First-principles data

crystal  space group  case  theory  remark  result
H-containing amorphous SiOCN (11 at.% H, simulated as Si<sub>40</sub>O<sub>40</sub>N<sub>18</sub>C<sub>10</sub>H<sub>14</sub>)  -  reaction Si-O + CH3OH → Si-OCH3 + H-O of one molecule with one Si-O bond, for cleavage of one 1.63 Å bond selected for a low transition-state energy, where the attacked Si has 4 O neighbors and the departing O has 2 Si neighbors, with an Si–O–Si angle of 156°  PBE0-D3(BJ) on r2SCAN+rVV10 geometries  barely checked against measurements; the glass is a bond-switching model; probably about 0.2 eV too low, to judge by coupled cluster on molecules  E<sub>TS</sub> (vs. free gas + empty glass) 0.26 eV; barrier to reaction from the molecule's energetically most favourable state beside the bond 1.06 eV
an O vacancy holding one H in amorphous In-Hf-Zn oxide (In:Hf:Zn = 3:1:2)  -  -  HSE06 (relaxed in HSE06)  a learned potential made the glass; not checked against measurements  standard deviation across sites of the minimum activation energy for a single hop of H from a metal to a hydroxyl, in the +1 charge state 0.28 eV
Pca2_1 ZrO<sub>2</sub> (010) slab in vacuum (6 cation layers)  -  aluminum substituted for zirconium in the outermost cation layer, 2 Al and 1 oxygen vacancy per 54 Å² (2×1) cell, bare surfaces, polar axis along c  r2SCAN on r2SCAN+rVV10 geometries  the same calculation in r2SCAN+rVV10 missed its lab check; the doped film is only metastable with the dopants in the middle; includes a rearrangement of a face with the dopants in the middle  segregation energy relative to the film center (negative = favorable) -0.427 eV per Al
SiH<sub>2</sub>Cl<sub>2</sub>(ads) → SiHCl<sub>2</sub>(ads) + H(ads) on Si-terminated IrSi(011), axes b < a < c, at an F precoverage of 5.1 nm⁻²  -  supercell area of 1.57 nm²  RPBE//rev-vdW-DF2  it may split as it lands; the reactant is unbound in this method, so this means little  forward activation barrier from the adsorbed reactant 0.24 eV
CF<sub>3</sub>CO* → CCF<sub>3</sub>* + O* on Ir(111) precovered with 5.8 O/nm²  -  supercell area of 1.03 nm²  r2SCAN+rVV10//rev-vdW-DF2  the same calculation in rev-vdW-DF2 missed its lab check on clean surfaces' barriers; the barrier may be too high, as the path starts above the reactants' lowest state  forward activation barrier from the adsorbed reactant 1.96 eV; E<sub>a</sub>,rev (from separately adsorbed products) 1.86 eV; ΔE<sub>TS</sub> relative to the clean surface (gas-phase reference for both) 0.76 eV
ordered ZnSe<sub>0.25</sub>S<sub>0.75</sub>  P-43m  Gd<sub>Zn</sub> center, atomically ordered alloy, each species in equilibrium with its pure elemental phase  r2SCAN with HSE06 band edges  the guest's 4f shell is frozen; not checked against measurements  formation energy with the Fermi level at midgap -1.78 eV; most stable charge state with the Fermi level at midgap 1 e
α-cristobalite SiO<sub>2</sub>(101) surface with 4.9 single silanol groups per nm²  -  Zr atom (in a molecule with no bond to the surface; bonded to 4 N) of intact adsorbed Zr(NEtMe)4, surface coverage 0.61 nm⁻²  HSE06 ΔSCF on r2SCAN+rVV10 geometries  its lab check passed, but had no case like this; its calibration, in a metal, may not carry over; at best metastable, as a reacted form is lower; less sure for a transition metal in a compound  Zr 3d5/2 binding energy (referenced to the vacuum level of the adsorbate-free surface, calibrated to one measured line) 185.46 eV
θ-Al<sub>2</sub>O<sub>3</sub>  C2/m  H<sub>i</sub> center, spin magnetic moments of 0 and 1 μB in charge states +1 and 0, respectively  DD-r2SCAN  one charge is never the lowest (negative U); such values missed their lab check  structural relaxation energy of the q = +1 state from the atomic positions of the q = 0 state 4.59 eV; Huang–Rhys factor in charge state +1, starting from the geometry of charge state 0 32; effective harmonic phonon energy of the q = +1 potential energy curve in the +1/0 configuration coordinate diagram 149 meV; effective harmonic phonon energy of the q = 0 potential energy curve in the +1/0 configuration coordinate diagram 77 meV; PL band width W(0 K) for hole capture by the 0 state 1.23 eV
Mn-doped In<sub>2</sub>O<sub>3</sub> (Ia-3, 9.5×10²⁰ cm⁻³, 3.12% of In sites substituted)  -  ordered neutral dopants, site CN = 6 (O neighbors), undoped-host lattice (r2SCAN), site sym. 2, w/o SOC  LAK on r2SCAN geometries  not checked against measurements; another form is close in energy, and other methods may prefer it  zone-folding-corrected conduction-band group velocity relative to the undoped band's, at the Fermi level that one electron per dopant would give 0.97; retained spectral weight (unfolded conduction band, at the level for 1 electron/dopant) 96 %; Mn character of the CB (at E<sub>F</sub> for 1 e⁻ per dopant) 2.3 %; wavefunction weight of the undoped conduction band on the replaced atom, at the nominal Fermi level for one electron per impurity atom 1.7 %
OH⁻-driven scission of the Ge–O bond of Ge(GeH<sub>3</sub>)<sub>2</sub>(OH)–OGeH<sub>3</sub>, a cluster model of native germanium oxide, in aqueous solution  -  associative pathway, 3 additional explicit waters, etchant concentration 1 mol/L  PBE0-D3(BJ)/SMD//B3LYP-D4  this method missed its lab check; the change with temperature is unreliable  log10 of the per-bond transition state theory rate in s⁻¹ at 80 °C in 1 M etchant 4.9
amorphous In-Ga-Zn oxide (In:Ga:Zn = 5:1:6)  -  O atom (bonded to 1 In and 3 Zn; 2.94 Å from the defect) at an O vacancy holding one H (charge +1; as H on metal; the missing O was bonded to 2 In and 2 Zn; nearest metals In at 1.8 Å, In at 2.1 Å, Zn at 2.4 Å, Zn at 2.7 Å and Zn at 2.9 Å)  r2SCAN  such values missed their lab check; a learned potential made the glass; includes a lasting rearrangement of the glass  ¹⁷O quadrupole coupling C_Q (eQV_zz/h) -1.84 MHz; η<sub>Q</sub> 0.42
Ir incorporated at one Si lattice site in the surface plane of CoSi(100) with mixed Co–Si termination  -  -  RPBE on rescaled rev-vdW-DF2 geometries  the same calculation in rev-vdW-DF2 missed its lab check on pure metals; the clean slab may be magnetic  Ir_Si defect formation energy with chemical potentials from solid Ir and solid Si 1.85 eV
hydroxylated monoclinic HfO2(001), with 7.6 bridging OH per nm², after replacing 1.9 OH per nm² by Br  -  1.05 nm² cell  HSE06//r2SCAN+rVV10  -  energy of the highest occupied electronic state in the slab's upper half, with the vacuum level at zero -7.40 eV; lowest unoccupied state in the upper half of the slab, referenced to the vacuum level -2.28 eV
ordered Ga<sub>0.5</sub>Al<sub>0.5</sub>Sb  P-4m2  Sc<sub>Al</sub> center, ordered alloy  r2SCAN+rVV10  -  scandium Bader net charge at a total defect charge of 0 1.58 e
amorphous In-Ga mixed oxide with a molar In-to-Ga ratio of 1:5  -  O atom (bonded to 3 Ga at 1.82 to 1.90 Å) (the lower in coupling of 2 such), quenched structure 4, no defects  r2SCAN  such values missed their lab check; a learned potential made the glass  ¹⁷O quadrupole coupling C_Q (eQV_zz/h) 3.89 MHz; η<sub>Q</sub> 0.57
Mg substituting for Rh at the Σ3 (111)[1-10] symmetric tilt grain boundary in CsCl-type RhAl  -  one solute atom per 0.61 nm²  RPBE  not checked against measurements; the fracture surfaces are metastable  solute-induced change in the work of separation per solute atom in the Rice-Wang model, solute staying where cleavage leaves it (negative = embrittling) -0.95 eV
amorphous-state AlOF  -  ligand transfer F* + Zn(C2H5)2 → C2H5* + ZnF(C2H5), which hands C2H5 to a top Al atom (originally bonded to 4 F and 2 O), 1.39 nm² supercell  ωB97M-V//r2SCAN+rVV10  not checked against measurements; one site of one small amorphous model; the starting site has a lower form  binding energy of the reactant on the surface before reaction (negative if bound) -0.78 eV; final-state energy before desorption, relative to the separated reactants -0.11 eV; E<sub>rxn</sub> for the most stable form of the surface found, isolated reactants to isolated products 1.02 eV
gaseous Ir(hfac)  -  name: (hexafluoroacetylacetonato)iridium  G0W0@ωB97X-D3(BJ)//ωB97X-D3(BJ)  not checked against measurements  electron binding energy of occupied level 7, numbered downward from the highest with degenerate levels taken together 13.2 eV; electron binding energy of occupied level 8, numbered downward from the highest with degenerate levels taken together 15.1 eV; electron binding energy of occupied level 9, numbered downward from the highest with degenerate levels taken together 15.5 eV; electron binding energy of occupied level 10, numbered downward from the highest with degenerate levels taken together 15.9 eV; electron binding energy of occupied level 11, numbered downward from the highest with degenerate levels taken together 16.1 eV; electron binding energy of occupied level 12, numbered downward from the highest with degenerate levels taken together 16.3 eV
Si  -  Bi<sub>Si</sub>–C<sub>Si</sub> center, spin magnetic moments of 1 and 0 μB in charge states 0 and -1, respectively  HISS  such values missed their lab check  structural relaxation energy of the q = 0 state from the atomic positions of the q = -1 state 0.17 eV; Huang–Rhys factor in charge state 0, starting from the geometry of charge state -1 5.4; effective harmonic phonon energy of the q = 0 potential energy curve in the 0/-1 configuration coordinate diagram 31 meV; structural relaxation energy of the q = -1 state from the atomic positions of the q = 0 state 0.14 eV; Huang–Rhys factor in charge state -1, starting from the geometry of charge state 0 4.7; effective harmonic phonon energy of the q = -1 potential energy curve in the 0/-1 configuration coordinate diagram 31 meV
amorphous In-Zn mixed oxide with a molar In-to-Zn ratio of 2:1  -  O atom (bonded to 3 In and 1 Zn; 3.90 Å from the defect) at interstitial H (charge +1; as a hydroxyl; nearest metals In at 2.7 Å, In at 2.8 Å, Zn at 2.8 Å, In at 2.9 Å and In at 3.1 Å)  LAK on r2SCAN geometries  such values missed their lab check; a learned potential made the glass; the sign means little, as η is near 1  ¹⁷O quadrupole coupling C_Q (eQV_zz/h) -1.42 MHz
atomic H adsorbed on Mo(321) precovered with 1.8 acac per nm²  -  1.67 nm² cell, acac: acetylacetonate  RPBE//rev-vdW-DF2  the same calculation in rev-vdW-DF2 missed its lab check on clean surfaces; the layer has a lower arrangement that the search missed  ΔE<sub>form</sub>, H<sub>2</sub>(g) reference -0.34 eV
P on Si sites at the (211) twin boundary in C11b WSi<sub>2</sub>  -  Si substitutional site, 2.5 Å off the boundary plane, 1 solute/0.85 nm²  r2SCAN  not checked against measurements  energy of the segregated solute minus that of the solute on a substitutional site in bulk WSi<sub>2</sub> -0.14 eV
monoclinic (P21/c) HfO2 with Y on 3.12% of the cation sites and V on 3.12% of the cation sites  -  stress-free, one quasi-random Hf30YVO64 cell  r2SCAN  not checked against measurements  pseudocubic lattice parameter, shortest axis 5.118 Å; second-longest pseudocubic lattice parameter 5.170 Å; maximum pseudocubic lattice parameter 5.317 Å
Cu  Fm-3m  randomly placed Mg atoms on Cu sites, N<sub>defects</sub>/N<sub>sites</sub> = 12.0/100, static ions, directional average  r2SCAN + Kubo-Greenwood on PBEsol geometries  -  ρ<sub>res</sub> 6.5 μΩ-cm; residual electrical resistivity normalized by defect concentration 0.54 μΩ cm per % of sites